Simulation summary

crystal, symmetry, system, method, PM-phase bandgap E_g in the DMFT calculation of optical spectra [eV], DMFT reflectance at 5000 nm [%], DMFT-calculated linear absorption coefficient for 5000 nm light [per μm], "conductivity spectral weight from 0 to 0.5 eV in DMFT, normalised to its band-theory value [%]", share of incident solar energy absorbed by a flat surface in DMFT [%], DMFT-calculated visible light transmission (VLT) through a 10 nm metal layer [%]
MnV2N3, "Cmcm, No. 63", "double counting: following, bands: r2scan, kelvin: 600, wavelength: 5000", r2SCAN+DMFT at 600 K with no U on the anions, 0.0, 67, 12.2, 38, 48, 21